DFT results

CaCu5-type LaNi5 (P6/mmm)
functional: DFT-r2SCAN
current spin polarisation (positive for majority spin): 7 %
minimum plasma energy ħω_p over all directions: 3.68 eV
maximum directional plasma frequency ω<sub>p</sub>,max: 4.43 eV
ρλ product: 12.4 10⁻¹⁶ Ω m²
resistivity times electron mean free path along the axis where the product is smallest: 9.7 10⁻¹⁶ Ω m²
ρ<sub>0λ</sub> along the worst transport axis: 14.4 10⁻¹⁶ Ω m²

Na<sub>2</sub>SO<sub>3</sub> (P-3, no. 147)
functional: derived from HSE06, and from the study of self-trapping (r2SCAN, with the carrier's self-interaction removed)
computed band gap minus the self-trapped hole level depth: 3.36 eV